DFT results

PBEsol predicts that a neutral Ga interstitial in tetragonal Ag3 Al4 Ga1 Sr2 (P$\bar{4}$m2, no. 115) (30 atoms per supercell, pure elements as reference) (remark: doubtful: a label or description may not fit the structure that was computed) has a defect formation energy of 1.01 eV.